Computed values

At the r²SCAN level, the 24 Ga atoms in amorphous InGaZnO4 of low density (5.24 g/cm³) (defect-free, quenched sample 7) (remark: not checked against measurements; a learned potential made the glass) shows a standard deviation of the initial-state Ga 1s core-level shift across atoms of 0.19 eV, an initial-state min(E_B) − ⟨E_B⟩ for Ga 1s of -0.44 eV and a largest positive deviation of the initial-state Ga 1s core-electron binding energy (CEBE) from its mean over the atoms of 0.41 eV.